Computed values

[PBEsol on rescaled r2SCAN geometries] Rh (space group Fm-3m), decohesion at a (111) layer of ruthenium atoms substituting for rhodium, ruthenium sheet concentration 4.0/nm², equivalent to 1 in every 4 primitive planar cells, neutral supercell, split at an interlayer distance of 2.19 Å (remark: not checked against measurements; may be of another magnetic state): change in the rigid work of separation per Ru atom (from the pure crystal's) = 0.31 eV, peak traction (in rigid separation, estimated at r2SCAN's peak opening) = 39.1 GPa, relative change in the peak traction (from the pure crystal's, estimated at r2SCAN's peak opening) = 3.3 %